Simulation summary

charge-compensated Mg-doped tetragonal Hf0.75Zr0.25O2 (P42/nmc) with Mg on 3.12% of cation sites and vacancies on 1.56% of O sites, stress-free, one quasi-random Hf23Zr8MgO63 cell by PBEsol (remark: not checked against measurements) => mean electronic dielectric constant 5.21
hydroxylated α-Al2O3 substrate, (0001) face, bridging OH site density 15.3 nm⁻², reaction O-AlH2(NEtMe2)* + H2O → O-AlH(OH)(NEtMe2)* + H2 (co-reactant's ligand exchange; following O-H* + AlH3(NEtMe2) → O-AlH2(NEtMe2)* + H2; the grafted Al is bonded to one O and one OH of the surface), 1.37 nm² cell by RPBE//r²SCAN+rVV10 (remark: r2SCAN+rVV10 missed its lab check on barriers; other bonds change too) => surface reaction barrier from the adsorbed reactant, E_act 0.57 eV, ETS relative to separated reactants 0.41 eV, activation energy of the reverse reaction starting from the adsorbed products 1.21 eV
monoclinic zirconium dioxide, vacancy–tantalum complex (Vac(O)–Ta(Zr)), charge 0, spin 1/2, on the O site with 4 Zr at a mean 2.21 Å, about C1 symmetry, nucleus: Zr with 7 O at 2.04 to 2.27 Å, 3.58 Å from the atom with the most spin by DD-PBE0 on HSE06 geometries (remark: hardly checked against measurements for such a metal; the isotropic part lacks core polarization) => Zr-91 spin-dipolar hyperfine constant A_dip (A∥ = A_iso + 2A_dip) 0.45 MHz
Ta(110) with 0.8 F per nm² on its terrace, etch step *TaO + *F → TaOF(g) (the Ta is an adatom, and takes F from the terrace), 1.23 nm² cell by r²SCAN+rVV10 => QTAIM charge of the reacting F atom in the transition state -0.82 e
single Ge adatom on uncoated GaAs(110) by transition-state theory on rev-vdW-DF2 with r²SCAN+rVV10's prefactor (remark: the same calculation in r2SCAN+rVV10 missed its lab check on barriers) => adatom hop rate per path along the easy diffusion direction at 25 °C 150000 s⁻¹, adatom hop rate per path along the easy diffusion direction at 100 °C 3.9e+06 s⁻¹, adatom hop rate per path along the easy diffusion direction at 250 °C 1.7e+08 s⁻¹, adatom hop rate per path along the easy diffusion direction at 400 °C 1.3e+09 s⁻¹
substitutional Co on a Ti site at the C54 TiSi2(001)/bilayer graphene coincidence interface, one solute atom per 0.59 nm², matched at 1:4 surface cells, rotated by 0.1°, graphene strained by -2.8% and -3.4%, with a the shortest axis and c the longest by rev-vdW-DF2 (remark: the same calculation in r2SCAN missed its lab check; an idealized interface, with no sites tried inside the graphene; the fracture surfaces are metastable) => Rice-Wang strengthening energy per solute atom (positive = strengthening, negative = embrittling), solute remaining on the TiSi2 surface -0.33 eV
wurtzite Al0.67Sc0.33N(0001) thin-film capacitor with its top and bottom Mo(110) electrodes shorted together, 8 cation planes thick, ordered alloy with zigzag chains of the rarer cation, bcc Mo strained to fit the film, abrupt single-domain model, with 1 N removed and 1 O added for each outermost cation at its top interface, polarized toward the top interface by PBEsol on r²SCAN+rVV10 geometries (remark: not checked against measurements; includes any change in the interface's reconstruction) => interface N replacement energy vs. the stoichiometric interface and N2 and O2 at 0 K (uncorrected) -2.69 eV per N replaced
luzonite Ga3AlAs4 (P-43m), interstitial molybdenum atom, an ordered alloy, in the growth that favours it most, with chemical potentials relative to the elements of -0.13 eV for Mo by r²SCAN with HSE06 band edges (remark: a lower state may be missing; the defect may not keep this charge in a larger cell; not checked against measurements) => E_form at the VBM (q = -1) 6.02 eV